crystal  system  method  remark  adsorption energy (negative values indicate binding) [eV]  coverage-induced change in adsorption energy from the clean surface (positive if weaker) [eV]
adsorbed CH3CH2OH on Ru(0001) with preadsorbed Cl at 5.9 atoms/nm²  lateral cell area: 1.02 nm²  rev-vdW-DF2  this method missed its lab check on clean surfaces  -0.98  -0.14